Computed values

r²SCAN predicts that Pd2AgCu3 intermetallic (I4/mmm, no. 139) (I4/mmm ordered phase, 56% dissimilar pairs) has a density of 10.44 g/cm³, a mean distance to the nearest neighbour of 2.587 Å, a lattice constant a of 4.246 Å and a lattice constant c of 18.04 Å.

r²SCAN predicts that Fe6CoRh intermetallic (P-4m2, no. 115) has a density of states within about 0.4 eV of the Fermi level of 0.536 states/eV per atom, a spin polarisation near the Fermi level of -38.24 % and a largest spin moment on one atom of 2.835 μB.

PBEsol+D3 predicts that Bi7SbSe12 (Pm, no. 6) (keeping the Bi7SbS12 lattice) (remark: doubtful) has an electron effective mass of 0.32 m_e.

LAK gives the vanadium molybdenum tantalum oxide VMoTaO6 (P42nm, no. 102) (remark: not the ground state; doubtful: it includes the strain energy of another functional's geometry) a formation energy of -2.62 eV/atom.